Task: estimate the DFT-r2SCAN result for Sn substituting for Sb in Sr2ScSbO6 (C2/m) (1 in 4) (remark: doubtful).
Answer: ΔE_sub 1.96 eV

Task: estimate the PET-MAD-S 1.6 (machine-learned potential) result for Bi_Sn (site 1 of 3) in Ba2CuZn3Sn4 (No. 21) (substitution level 1/12).
Answer: ΔE_sub 0.10 eV

Task: estimate the MACE-MPA-0 (machine-learned potential) result for Ta substituting for Nb (12-fold site) in Nb5As4 (I4/m) (1 in 15).
Answer: ΔE_sub 0.14 eV

Task: estimate the DFT-r2SCAN result for Br_O (site 3 of 3) in beta-lithium phosphate (substitution level 1/16).
Answer: ΔE_sub 6.54 eV